DFT results

We ran HSE06 on Cu2Ga2TeS3 (C2) (remark: doubtful: it includes the strain energy of another functional's geometry) and found that its energy of mixing from CuGaTe2 and CuGaS2 in the I-42d structure is 40.28 meV/atom.